{"compound": "SrLaScO4", "space_group": "I4mm", "method": "r2SCAN", "energy above the ground-state hull [meV per atom]": 42, "atomisation energy per atom [eV atom⁻¹]": 6.56, "D_calc [g cm⁻³]": 5.45}